When an O atom (bonded to 3 Ga; 3.12 Å from the defect) at interstitial H (charge +1; as a hydroxyl; nearest metals Ga at 2.4 Å, Ga at 2.5 Å, Ga at 2.8 Å, Ga at 3.3 Å and Ga at 3.3 Å) in a-Ga2O3 is calculated with HSE06 on r²SCAN geometries (remark: such values missed their lab check; a learned potential made the glass; includes a lasting rearrangement of the glass), the nuclear quadrupole coupling constant C_Q of ¹⁷O is 5.71 MHz.

We ran DFT (PBEsol) on interstitial F at the coherent interface of C54 TiSi2(001) with O-terminated α-quartz SiO2(0001) (solute density one per 0.59 nm², 1:1 coincidence cell, 0.1° rotation, SiO2 strained by -2.9% and -3.4%, cell setting with a shortest and c longest) (remark: not checked against measurements; an idealized interface, with no sites tried inside the SiO2) and found that its minimum segregation energy over all sites, referenced to an interstitial site in bulk TiSi2 (negative = attractive) is -3.73 eV.

We ran RPBE//r²SCAN+rVV10 on the reaction Co(THF)2* + 2 Cl* → Co vacancy + CoCl2(THF)2(g) at a top Co atom (originally bonded to 5 Cl) on CoCl2(10-14) (1.49 nm² surface cell) (remark: not checked against measurements) and found that its desorption energy of the etching product is -0.50 eV.

When the gas-phase ligand exchange MoOCl3 + Si2H6 → MoH(O)Cl2 + SiH3SiH2Cl is calculated with ωB97X-D3(BJ), the 298 K reaction entropy at 1 bar is 14.3 J/(mol K) and the change in zero-point energy on reaction is 1.0 kJ mol⁻¹.

When R3m-phase InGaZnO4 doped on the Ga site at Ce/(Ce + Ga) = 25 at.% (3.1×10²¹ Ce atoms/cm³) (non-SOC calculation, crystal with distinct Ga and Zn layers, ordered array of charge-neutral dopants, undoped lattice constants from r2SCAN) is calculated with LAK on r²SCAN geometries (remark: not checked against measurements; dopant states pin the Fermi level, so the carrier count is an estimate), the Fermi level position above the conduction band edge of the undoped host in the rigid-band approximation (RBA) at the same electron count is 0.680 eV and the DOS(EF) of the pristine host under equivalent rigid-band electron doping is 1e+21 per eV per cm³.

When interstitial O in non-crystalline In-Ga oxide of metal ratio In:Ga = 1:1 (at a site where it rests at charge 0 as a peroxide ion, with O bonded to Ga at 1.92 Å, Ga at 2.08 Å, In at 2.56 Å, and O bonded to Ga at 2.07 Å, In at 2.12 Å) is calculated with hybrid DFT (HSE06) (remark: a learned potential made the glass; not checked against measurements, and a related check on crystals missed; a single hole may be bound too weakly; one site in one model), the (-1/0) thermodynamic transition level below the conduction band edge is 0.55 eV, the (-2/-1) thermodynamic transition level below the conduction band edge is 0.87 eV, the (-1/0) thermodynamic transition level above the valence band edge is 2.29 eV and the (-2/-1) thermodynamic transition level above the valence band edge is 1.97 eV.

We ran r²SCAN+rVV10 on the clean TiC(100) surface with an adsorbed Ir_3 cluster (minimum-energy piled-up or vertical arrangement) and found that its shortest intracluster Ir–Ir distance is 2.40 angstrom, its shortest distance to a surface C atom is 1.99 angstrom, its overall charge state of the cluster from Bader charge analysis is -0.33 e, its net spin magnetisation of the cluster by Hirshfeld partitioning is 2.1 μB and its energy to detach the cluster from the support with its shape held frozen (positive if bound) is 8.79 eV.

When gaseous Si(nBu)Cl3⁻ (doublet, anion of: butyltrichlorosilane) is calculated with ωB97X-D3(BJ), the maximum Cl–Si–Cl valence angle is 157 deg.

When butanethiol adsorbed on amorphous InGaZnO4 surface bearing 6.9 OH groups per nm² (1.16 nm² supercell, gas pressure 10 Pa) is calculated with transition-state theory on HSE06-D3(BJ)//r²SCAN+rVV10 (remark: not checked against measurements; one patch of a glass that a learned potential made; the slab has a lower form), the log10(equilibrium coverage) of the molecularly adsorbed species at 250 °C, as a fraction of sites and with reactions neglected is -5.2.

We ran one-shot HSE06 on r²SCAN+rVV10 orbitals and geometries on the 12-cation-layer unsupported (110) slab of anatase TiO2 (space group I41/amd) (clean surface) (remark: not checked against measurements; the k-mesh can miss a band edge) and found that its average ionization potential of the two surfaces is 7.97 eV.

We ran scalar-relativistic PBE0 on an isolated pair of neutral Nb and Cs atoms (lowest electronic state found, relative to the separate atoms) (remark: not checked against measurements) and found that its interaction energy at a separation of 0.35 Å is 8583.0 eV, its interaction energy at a separation of 0.4 Å is 5905.3 eV, its interaction energy at a separation of 0.45 Å is 4250.5 eV, its interaction energy at a separation of 0.5 Å is 3162.8 eV, its interaction energy at a separation of 0.6 Å is 1818.5 eV and its interaction energy at a separation of 0.7 Å is 1059.2 eV.

When P at the coincidence interface of Cu(111) with Ta-terminated WC-type TaN(0001) (one solute atom per 0.66 nm², matched at 4:3 surface cells, rotated by 30°, TaN strained by -0.6% and -0.6%) is calculated with RPBE (remark: the same calculation in r2SCAN missed its lab check; an idealized interface, with no sites tried inside the TaN; the conductor would break within itself first), the effect of solute on work of separation, per solute atom, Rice-Wang (positive = cohesion-enhancing, negative = embrittling), Cu-side fracture surface carrying the solute is -0.03 eV.

We ran r²SCAN with a full core hole on the mean spectrum of 8 random O atoms in amorphous In-Ga-Zn oxide (In:Ga:Zn = 1:1:4) (defect-free, quenched sample 3, 1 eV broadening, energy scale calibrated to ZnO's measured peak) (remark: such values missed their lab check; a learned potential made the glass) and found that its O K-edge absorption onset at a cross section of 0.25 Mb is 532.31 eV, its center of gravity of the O K-edge absorption from 528 to 548 eV is 538.63 eV and its O K-edge XAS peak position (only peak) is 536.9 eV.

We ran transition-state theory on rev-vdW-DF2//r²SCAN+rVV10 on (ethylcyclopentadienyl)(pyrrolyl)ruthenium adsorbed on amorphous SiO2 surface bearing 4.1 OH groups per nm² (1.45 nm² supercell) (remark: not checked against measurements; one patch of a glass that a learned potential made; the slab has a lower form) and found that its Arrhenius desorption activation energy of the intact molecule at 250 °C is 1.35 eV, its lg(k_des/s⁻¹), molecular desorption, T = 150 °C is 2.6, its lg(k_des/s⁻¹), molecular desorption, T = 250 °C is 5.7, its lg(k_des/s⁻¹), molecular desorption, T = 350 °C is 7.8 and its lg(k_des/s⁻¹), molecular desorption, T = 450 °C is 9.3.

We ran r²SCAN on r²SCAN+rVV10 geometries on a Cl atom (bonded to Hf) of intact adsorbed HfCl4 on bare Cu(111) (coverage 1.14 per nm²) and found that its atoms-in-molecules (AIM) charge on Cl in the ground state is -0.61 e, its net Bader charge of the core-ionized chlorine atom, core-hole charge included is 0.03 e and its extra electrons in the adsorbate's Bader volumes with the core hole relative to the ground state (overestimate of charge transfer) is 0.67.

When Si-site-doped SiGe (F-43m) with 2.2×10²⁰ B atoms per cm³ (0.926% of that sublattice) (ordered alloy, neutral dopants in a periodic supercell, undoped r2SCAN lattice parameters, without SOC) is calculated with LAK on r²SCAN geometries (remark: not checked against measurements), the L-valley energy relative to the conduction band minimum in the undoped host is 0.450 eV and the dopant-induced change in the L-valley offset from the conduction band edge is -0.008 eV.

We ran DFT (r2SCAN) on H migration by the interstitial mechanism in wurtzite AlN (space group P63mc) (path: the lowest for long-range travel within one plane, charge +1) (remark: not checked against measurements) and found that its Em is 0.88 eV.

When a surface Ni atom (bonded to 4 Si, and to Se of the adsorbate; 0.2 Å above the adsorbate-free surface's top heavy atom) beside intact adsorbed H2Se on clean NiSi(010) (Pnma setting, b the shortest axis) (0.89 nm⁻² coverage) is calculated with r²SCAN ΔSCF on r²SCAN+rVV10 geometries (remark: its lab check passed, but had no case like this; the thin slab distorts; the surface is metastable, as it has a lower form; its calibration, in a metal, may not carry over; at best metastable, as a reacted form is lower), the Ni 2p3/2 core-electron binding energy (CEBE) from EF on a scale anchored to one measured line is 853.04 eV.

When the 180° DW on (110) in tetragonal BaTiO3 (-2% in-plane biaxial strain, polar axis out of plane) is calculated with LDA on r²SCAN+rVV10 geometries (remark: not checked against measurements), the domain wall energy is 28.7 mJ/m².

We ran PBEsol on rescaled r²SCAN geometries on a substrate-free layer, 0.67 nm thick, parallel to the (110) plane of W (space group Im-3m) (thickness: 3 atomic layers, adsorbate: N (ordered, top side only), coverage: 7 atoms/nm²) (remark: this method missed its lab check on elements' work functions) and found that its average work function of the top and bottom surfaces is 5.31 eV.

When interstitial O in non-crystalline In-Ga oxide of metal ratio In:Ga = 1:5 (where, in charge state 0, a peroxide bond joins an O lying 1.95 and 1.98 Å from two Ga atoms to an O lying 1.92 Å from Ga and 2.58 Å from In) is calculated with DFT (r2SCAN) (remark: a learned potential made the glass; not checked against measurements, and a related check on crystals missed; a single hole may be bound too weakly; one site in one model), the effective correlation energy U is -0.02 eV.

When the complex formed by interstitial hydrogen and a vacant silicon site in zinc-blende SiGe (space group F-43m) (an ordered alloy, charge 0, spin 1/2, about Cs symmetry, nucleus: Ge with 3 Si at 2.39 to 2.40 Å, with the most spin) is calculated with hybrid DFT (HSE06), the site spin magnetisation (Voronoi-cell integration) is 0.432 electrons, the Ns↑ − Ns↓ in the atom's PAW sphere is 0.047 electrons, the local p-channel spin population (PAW-sphere projection) is 0.211 electrons and the d-projected spin magnetization within the atom's PAW sphere is -0.001 electrons.

We ran G0W0@PBEsol on r²SCAN+rVV10 geometries on MgO (space group Fm-3m) (remark: not checked against measurements) and found that its theoretical band gap is 7.80 eV. In the lab, it shows a band gap of 7.8 eV (direct).

We ran r²SCAN + harmonic transition-state theory on a Si dangling bond (backed by three Si) near the interface of HfO2/SiO2 on Si(001) (model 2) (0.6 Å into the Si from interface 1, the upper (001) face of Si against SiO2, total charge 0, reaction: Si• + H2 → Si-H + H) (remark: one path at one site in one model; only H's modes are counted; no tunnelling; the same calculation in HSE06 missed its lab check) and found that its forward-rate isotope ratio, H over D, at T = 125 °C is 4.4 and its forward-rate isotope ratio, H over D, at T = 400 °C is 2.7.

We ran PW6B95-D3(BJ)//ωB97X-D3(BJ) on the gas-phase reaction Hf(CH3O)(MeCp)2(CH3) + B(OH)(OSiH3)2 → Hf(OB(OSiH3)2)(MeCp)2(CH3) + CH3OH (second reactant: a molecular model of boron's hydroxyl; surface modeled: silica) (remark: not checked against measurements) and found that its ΔH‡ (298 K, singlet path, vs. separated reactants) is -6.5 kJ mol⁻¹.

When cleavage fracture on a (111) plane decorated with Cu_Al substitutional defects in Al (space group Fm-3m) (Cu areal density 3.63 nm⁻², i.e. 1 per 4 in-plane primitive cells, uncharged cell, interlayer spacing 2.30 Å at the cut) is calculated with RPBE on rescaled r²SCAN geometries (remark: not checked against measurements), the change in work of separation per Cu solute atom vs. the undoped crystal, without surface relaxation is 0.09 eV, the peak cohesive stress in unrelaxed cleavage, approximated by the stress at r2SCAN's peak-stress opening is 11.5 GPa and the relative change in peak traction compared with the pure crystal, estimated at the r2SCAN peak opening is 6.7 %.

When migration of the oxygen interstitial in body-centered cubic Ta (path: the lowest for long-range travel) is calculated with RPBE (remark: the same calculation in PBEsol missed its lab check), the ΔVm (> 0 if the migration barrier rises under compression) is 3.1 Å3, the rate of change of the diffusion barrier with equibiaxial tensile strain in the (110) plane, lowest value over orientations is -44 meV/%, the rate of change of the diffusion barrier with equibiaxial tensile strain in the (110) plane, highest value over orientations is -21 meV/%, the (∂Em/∂ε)_min over orientations, uniaxial stress along [100], tension positive is -19 meV/% and the max. dE_m/dε over orientations (uniaxial stress ∥ [100], tensile ε > 0) is 12 meV/%.

When a single Ir adatom at a B step (with a triangular microfacet), with Al in every second site of its edge, of Ir(111) is calculated with transition-state theory on r²SCAN+rVV10 (remark: this method missed its lab check on barriers; the adatom is metastable, as it's lower once it enters or rearranges the surface; the program warned about an electronic state; the added element's arrangement is assumed; the prefactor is assumed, and may be tenfold off; only a scale, as the barrier is under 3 kT), the step-edge exchange rate per path for adatom descent at 25 °C is 2e+11 s⁻¹, the step-edge exchange rate per path for adatom descent at 100 °C is 3.2e+11 s⁻¹, the step-edge exchange rate per path for adatom descent at 250 °C is 5.6e+11 s⁻¹ and the step-edge exchange rate per path for adatom descent at 400 °C is 7.6e+11 s⁻¹.

We ran LAK on r²SCAN geometries on R3m-phase InGaZnO4 doped on the Zn site at Nb/(Nb + Zn) = 25 at.% (3.1×10²¹ Nb atoms/cm³) (non-SOC calculation, crystal with distinct Ga and Zn layers, ordered array of charge-neutral dopants, undoped lattice constants from r2SCAN) (remark: not checked against measurements; the valence band edge is ill-defined) and found that its mean energy of the lowest majority-spin Nb d level in the conduction band (above the valence band edge) is 3.01 eV, its bottom of the lowest majority-spin Nb d level in the conduction band (above the valence band edge) is 2.85 eV, its top of the lowest majority-spin Nb d level in the conduction band (above the valence band edge) is 3.14 eV, its degree of filling of the lowest majority-spin niobium d impurity level in the conduction band is 100 % and its share on Nb of the lowest majority-spin Nb d level in the conduction band is 78 %.

When dissociative electron attachment to gas-phase ReS yielding S⁻ and Re is calculated with PBE0-D3(BJ)//ωB97X-D3(BJ) (remark: not checked against measurements; a ground state's spin is unsure), the thermochemical onset at 0 K is 2.04 eV.

We ran DFT (PBEsol) on layered hexagonal (held flat) GaN with Sc on 41.7% of the cation sites (clamped to the wurtzite phase's (0001) plane at 0% biaxial strain, one quasi-random Ga28Sc20N48 cell) (remark: not checked against measurements) and found that its unit-cell dimension a is 3.331 angstrom and its lattice parameter c is 4.763 angstrom.

When the SiH adlayer on the Si-terminated TiSi(210) surface (b < c < a) (surface cell area 0.97 nm²) is calculated with rev-vdW-DF2 (remark: not checked against measurements), the integral formation energy per adsorbate at 1.0 nm⁻², SiH4(g)/H2(g) references is -0.16 eV, the integral formation energy per adsorbate at 4.1 nm⁻², SiH4(g)/H2(g) references is -0.47 eV, the integral formation energy per adsorbate at 6.2 nm⁻², SiH4(g)/H2(g) references is -0.47 eV, the integral formation energy per adsorbate at 8.2 nm⁻², SiH4(g)/H2(g) references is -0.46 eV, the integral formation energy per adsorbate at 10.3 nm⁻², SiH4(g)/H2(g) references is -0.45 eV and the integral formation energy per adsorbate at 12.3 nm⁻², SiH4(g)/H2(g) references is -0.40 eV.